Simulation summary

We ran DFT-HSE06 on BiAl2S4 (P4/nnc) and found that its calculated energy band gap is 3.38 eV.

We ran DFT (LDA) on tetragonal InZn$_{2}$AgS$_{4}$ (I$\bar{4}$2m, no. 121) and found that its net spin moment is 0.00 μB per atom.

When trigonal BaSi$_{4}$O$_{9}$ (P321, no. 150) is calculated with DFT-r2SCAN, the shear modulus μ is 74 GPa and the Young's modulus of elasticity is 186 GPa.

We ran DFT-r2SCAN on hexagonal Hf$_{4}$AlN$_{3}$ (P6$_{3}$/mmc, no. 194) and found that its equilibrium crystal shape (ECS) elongation is 1.21, its flatness of the Wulff construction is 1, its dominant facet family's share of the equilibrium crystal shape (ECS) area is 50.8 %, its weighted surface energy of the Wulff shape is 2.03 J/m^2, its energy of formation for a particle 5 nanometres in size is -1.320 eV per atom and its particle sphericity from the Wulff construction is 0.94.

We ran DFT-r2SCAN on a (011)-oriented orthorhombic TiLu$_{2}$O$_{5}$ surface (Ama2, no. 40) and found that its surface energy is 0.87 J/m^2.

When tetragonal InAgSiSe$_{4}$ (I$\bar{4}$, no. 82) is calculated with G0W0@r2SCAN (with r2SCAN's spin-orbit coupling added), the calculated E$_{g}$^dir (G0W0+SOC) is 2.46 eV and the calculated minimum direct gap minus fundamental gap from G0W0 with spin-orbit coupling is 0.00 eV.

When Hf3BTe3 (P21/m) is calculated with DFT-r2SCAN, the net spin moment is 0.00 μB per atom.

When Cu16Ga15AlTe16S16 (P1) is calculated with r2SCANh, the calculated band gap in the presence of spin-orbit coupling is 1.60 eV, the ρ$_{calc}$ is 5.34 g/cm^3 and the ΔE vs. competing phases is 45 meV/atom.

When tetragonal LaBaO (P4/nmm, no. 129) is calculated with DFT-r2SCAN (remark: the magnetic order is undecided), the largest site-resolved magnetic moment is 0.15 μ_B, the volume magnetization μ$_{0M}$ is 0.00 T, the magnitude of the spin polarisation P at the Fermi energy is 0.00 % and the energy by which FM order is favored over the best competing order is -3 meV per magnetic atom.

We ran the study of a defect (r2SCAN, along one configuration coordinate) on Mg$_{\mathrm{Ga}}$ in trigonal GaGeO$_{3}$ (P$\bar{3}$1m, no. 162) and found that its defect luminescence FWHM at 300 K is 0.67 eV and its Huang–Rhys parameter S of the defect center is 20.5.

We ran DFT-r2SCAN on hexagonal La (lanthanum) (P6$_{3}$/mmc, no. 194) (spin-restricted) and found that its ρ$_{calc}$ is 6.22 g/cm^3, its cohesive energy per atom is 3.92 eV per atom and its Fermi-level density of states is 1.785 per eV per atom. In experiments on La (hcp, P63/mmc), the density is 6.17 g/cm³. In experiments on La (hexagonal, P63/mmc), the cohesive energy is 4.47 eV per atom.

When Pb3(BO3)2 (C2/m) is calculated with r2SCAN+rVV10, the net spin moment is 0.00 μB per atom.

When tetragonal NiNb$_{2}$O$_{6}$ (nickel niobate) (P4$_{2}$/mnm, no. 136) is calculated with DFT-HSE06, the E$_{f}$ is -2.48 eV per atom.

We ran DFT-HSE06 on orthorhombic V$_{2}$MnO$_{5}$ (Cmcm, no. 63) and found that its largest site-resolved magnetic moment is 4.03 μ_B, its volume magnetization μ$_{0M}$ is 0.00 T and its energy by which FM order is favored over the best competing order is -19 meV per magnetic atom.

When Gd3AlO6 (Cmc21) is calculated with DFT-HSE06, the calculated energy band gap is 5.82 eV.

We ran r2SCAN+rVV10 on tetragonal Sc$_{3}$S$_{4}$ (I4/mmm, no. 139) and found that its bulk modulus is 92 GPa.

We ran DFT-HSE06 on orthorhombic PbCs$_{2}$Te$_{2}$ (Ibam, no. 72) and found that its calculated energy band gap is 2.14 eV.

We ran DFT-r2SCAN on a (01$\bar{1}$5)-oriented rhombohedral CeB$_{2}$C surface (R$\bar{3}$m, no. 166) and found that its surface energy is 1.75 J/m^2.

We ran DFT-r2SCAN on the (111) facet of orthorhombic CaCl$_{2}$ (calcium chloride) (Pbca, no. 61) and found that its surface energy is 0.31 J/m^2.

We ran r2SCANh on rhombohedral Zn$_{8}$TeO$_{15}$ (R3, no. 146) and found that its V/N is 10.8 A^3/atom.

When tetragonal La$_{2}$SbO (P4/nmm, no. 129) is calculated with DFT-r2SCAN, the shear modulus μ is 35 GPa and the Young's modulus of elasticity is 91 GPa.

We ran DFT-r2SCAN on zircon-type tantalum borate and found that its electron polaron level depth (E$_{CBM}$ − ε$_{pol}$) is 0.88 eV, its E$_{ST}$ (electron) is 0.31 eV and its electron self-trapping energy at a metal or metalloid site is 0.31 eV.

When the (20-1) surface of Cu8ScGa7O16 (C2/m) is calculated with DFT-r2SCAN, the surface energy is 0.83 J/m^2.

We ran r2SCAN+rVV10 on monoclinic YBa$_{5}$O$_{6}$ (C2/m, no. 12) and found that its ρ$_{calc}$ is 6.25 g/cm^3, its ΔE vs. competing phases is 20 meV/atom, its cohesive energy per atom is 5.65 eV per atom and its Fermi-level density of states is 0.16 per eV per atom.